DFT results

Within PET-OMat-S (machine-learned potential), orthorhombic Sr2Ni4Mg5Zn [No. 65] (remark: doubtful: the cell and its end members may not have kept one structure) is found to have a ΔE_mix vs. P6/mmm SrNi2Zn3 and P6/mmm SrNi2Mg3 of 0.326 meV/atom.

Within PET-OMat-S (machine-learned potential), orthorhombic Sr2Ni4Mg3Zn3 [No. 65] (remark: doubtful: the cell and its end members may not have kept one structure) is found to have a ΔE_mix vs. P6/mmm SrNi2Zn3 and P6/mmm SrNi2Mg3 of 10.29 meV/atom.